Computed values

Crystal & Case & Theory & Remark & Result \\
\hline
single gas-phase pair of neutral Rb and Sb atoms & ΔE = E$_{pair}$ − ΣE_atom, lowest electronic state identified & scalar-relativistic r2SCAN & not checked against measurements & interatomic potential energy U(r) at r = 0.3 Å 11078.4 eV; interatomic potential energy U(r) at r = 0.35 Å 7586.7 eV; interatomic potential energy U(r) at r = 0.4 Å 5281.3 eV; interatomic potential energy U(r) at r = 0.45 Å 3739.4 eV; interatomic potential energy U(r) at r = 0.5 Å 2740.2 eV; interatomic potential energy U(r) at r = 0.6 Å 1584.1 eV \\
single gas-phase pair of neutral Cr and I atoms & ΔE = E$_{pair}$ − ΣE_atom, lowest electronic state identified & scalar-relativistic ωB97M-V & not checked against measurements & interatomic potential energy U(r) at r = 1.3 Å 50.14 eV; interatomic potential energy U(r) at r = 1.4 Å 33.31 eV; interatomic potential energy U(r) at r = 1.5 Å 21.83 eV; interatomic potential energy U(r) at r = 1.6 Å 13.85 eV; interatomic potential energy U(r) at r = 1.8 Å 4.405 eV; interatomic potential energy U(r) at r = 2 Å -0.089 eV \\
an isolated pair of neutral Co and Pt atoms & lowest electronic state found, relative to the separate atoms & scalar-relativistic MP2 & not checked against measurements; lacks spin-orbit coupling, which matters here; less sure, as one determinant describes the pair poorly & interatomic potential energy U(r) at r = 1.5 Å 10.82 eV; interatomic potential energy U(r) at r = 1.6 Å 5.402 eV; interatomic potential energy U(r) at r = 1.8 Å 0.303 eV; interatomic potential energy U(r) at r = 2 Å -1.779 eV \\
single gas-phase pair of neutral F and Mo atoms & ΔE = E$_{pair}$ − ΣE_atom, lowest electronic state identified & scalar-relativistic PBE0 & not checked against measurements & interatomic potential energy U(r) at r = 0.2 Å 7218.5 eV; interatomic potential energy U(r) at r = 0.25 Å 4511.0 eV; interatomic potential energy U(r) at r = 0.3 Å 2940.6 eV; interatomic potential energy U(r) at r = 0.35 Å 1998.3 eV; interatomic potential energy U(r) at r = 0.4 Å 1412.1 eV; interatomic potential energy U(r) at r = 0.45 Å 1030.5 eV \\
single gas-phase pair of neutral Rh and Pt atoms & ΔE = E$_{pair}$ − ΣE_atom, lowest electronic state identified & scalar-relativistic r2SCAN & not checked against measurements & interatomic potential energy U(r) at r = 0.4 Å 7894.1 eV; interatomic potential energy U(r) at r = 0.45 Å 5474.7 eV; interatomic potential energy U(r) at r = 0.5 Å 3894.6 eV; interatomic potential energy U(r) at r = 0.6 Å 2124.4 eV; interatomic potential energy U(r) at r = 0.7 Å 1220.2 eV; interatomic potential energy U(r) at r = 0.8 Å 709.7 eV \\
single gas-phase pair of neutral Sc and Pb atoms & ΔE = E$_{pair}$ − ΣE_atom, lowest electronic state identified & scalar-relativistic ωB97M-V & not checked against measurements; lacks spin-orbit coupling, which matters here & interatomic potential energy U(r) at r = 1.6 Å 18.91 eV; interatomic potential energy U(r) at r = 1.8 Å 8.189 eV; interatomic potential energy U(r) at r = 2 Å 3.189 eV; interatomic potential energy U(r) at r = 2.2 Å 0.912 eV; interatomic potential energy U(r) at r = 2.4 Å -0.463 eV; interatomic potential energy U(r) at r = 2.6 Å -1.086 eV \\
single gas-phase pair of neutral Be and Cd atoms & ΔE = E$_{pair}$ − ΣE_atom, lowest electronic state identified & scalar-relativistic LDA & not checked against measurements & interatomic potential energy U(r) at r = 0.9 Å 58.66 eV; interatomic potential energy U(r) at r = 1 Å 37.78 eV; interatomic potential energy U(r) at r = 1.1 Å 25.12 eV; interatomic potential energy U(r) at r = 1.2 Å 17.13 eV; interatomic potential energy U(r) at r = 1.3 Å 11.88 eV; interatomic potential energy U(r) at r = 1.4 Å 8.308 eV \\
single gas-phase pair of neutral Si and K atoms & ΔE = E$_{pair}$ − ΣE_atom, lowest electronic state identified & scalar-relativistic CCSD(T) & not checked against measurements & interatomic potential energy U(r) at r = 0.15 Å 9544.1 eV; interatomic potential energy U(r) at r = 0.2 Å 5488.6 eV; interatomic potential energy U(r) at r = 0.25 Å 3456.8 eV; interatomic potential energy U(r) at r = 0.3 Å 2358.1 eV; interatomic potential energy U(r) at r = 0.35 Å 1709.2 eV; interatomic potential energy U(r) at r = 0.4 Å 1222.0 eV \\